DFT results

crystal & case & theory & frozen-ion piezoelectric stress coefficient e33 [C m⁻²] & e33, ionic part [C m⁻²] & clamped-ion elastic stiffness constant c33 [GPa] \\
\hline
wurtzite Al$_{0.75}$Sc$_{0.25}$N with 8.33% Mg and 8.33% Si on the cation sublattice & stress-free, Al$_{28}$Sc$_{12}$Si$_{4}$Mg$_{4}$N$_{48}$ SQS supercell, one configuration, monodomain & r2SCAN+rVV10 & -0.49 & 2.75 & 388 \\
wurtzite GaN with 4.17% Mg and 4.17% Sn on the cation sublattice & stress-free, Ga$_{44}$Mg$_{2}$Sn$_{2}$N$_{48}$ SQS supercell, one configuration, monodomain & r2SCAN+rVV10 & -0.83 & 1.69 & 450 \\
polar Pca2₁ ZrO$_{2}$ containing Mg on 3.12% of cation sites together with compensating O-site vacancies on 1.56% of O sites & (001) film with ε$_{xx}$ = ε$_{yy}$ = 0% in the film plane, one quasirandom Zr$_{31}$MgO$_{63}$ supercell, monodomain, index 1 for the long axis, index 3 for the polarization direction relative to fluorite & r2SCAN+rVV10 & 0.62 & -2.09 & 418 \\
HfO$_{2}$ (polar orthorhombic, No. 29) doped with Ba and Mo on 6.25% and 6.25% of the cation sites respectively & fully relaxed (zero stress), one Hf$_{28}$Ba$_{2}$Mo$_{2}$O$_{64}$ SQS realization, single ferroelectric domain, Voigt axes 1 ∥ long lattice vector and 3 ∥ P counted from fluorite & r2SCAN+rVV10 & 0.61 & -2.94 & 437 \\
wurtzite AlN with 4.17% Zn and 4.17% Hf on the cation sublattice & stress-free, Al$_{44}$Zn$_{2}$Hf$_{2}$N$_{48}$ SQS supercell, one configuration, monodomain & r2SCAN+rVV10 & -0.48 & 2.11 & 458 \\
polar orthorhombic (Pca21) Hf0.5Zr0.5O2 with Al on 6.25% of the cation sites and W on 3.12% of the cation sites & stress-free, one quasi-random Zr15Hf14Al2WO64 cell, single domain, axis 1 the long one and 3 along the polarization as counted from fluorite & r2SCAN+rVV10 & 0.60 & -2.55 & 448 \\
wurtzite AlN with 16.7% Mg and 16.7% Hf on the cation sublattice & film orientation (0001), +2% biaxial strain, single quasi-random Al$_{32}$Mg$_{8}$Hf$_{8}$N$_{48}$ supercell, mono-domain & r2SCAN+rVV10 & -0.31 & 3.41 & 367 \\
polar orthorhombic (Pca21) ZrO2 with Gd on 3.12% of the cation sites, Ga on 3.12% of the cation sites and compensating vacancies on 1.56% of the O sites & stress-free, one quasi-random Zr30GdGaO63 cell, single domain, axis 1 the long one and 3 along the polarization as counted from fluorite & r2SCAN+rVV10 & 0.62 & -1.97 & 426 \\